{"formula": "ordered W0.375Mo0.625", "sg": "P4mm", "case": "neutral tungsten-on-molybdenum antisite (W_Mo) (site 1 of 4), W-rich limit, 32-atom supercell", "xc": "HSE", "remark": "doubtful: it includes the strain energy of another functional's geometry", "defect formation enthalpy ΔHf [eV]": 0.00}
{"formula": "Sc4RuCu2Zn", "sg": "R-3m", "case": "neutral Ru vacancy, 32-atom cell, from the pure elements", "xc": "r²SCAN+rVV10", "defect formation enthalpy ΔHf [eV]": 2.05}
{"formula": "W2Mo3S9Se", "case": "neutral vacant sulfur site (Va_S) (site 6 of 9) in a sheet, 30 atoms per supercell, pure elements as reference", "xc": "GGA-PBEsol", "defect formation enthalpy ΔHf [eV]": 3.06}
{"formula": "Ti5C3P2", "sg": "R-3m", "case": "neutral vacant titanium site (Va_Ti) (site 2 of 3), 40 atoms per supercell, pure elements as reference", "xc": "GGA-PBEsol", "defect formation enthalpy ΔHf [eV]": 5.72}